At the r2SCAN+rVV10 level, wz-GaN:Li,Zr with 2.08% Li and 4.17% Zr as percentages of all cation sites (unstressed, disorder represented by a single Ga45Zr2LiN48 quasirandom cell) (remark: not checked against measurements) shows a lattice parameter a of 3.197 Å and a unit-cell parameter c of 5.183 Å.

According to r2SCAN on HSE06 geometries, a fluorine–aluminum defect pair (F_i–Al_Si) in alpha-quartz SiO2 (q = -1, S = 1/2, approximately C1 symmetry) has a total spin population on the Al atoms of 0.00 electrons, a total spin population on the F atoms of 0.25 electrons, a total spin population on the O atoms of 0.76 electrons and a total spin population on the Si atoms of -0.01 electrons.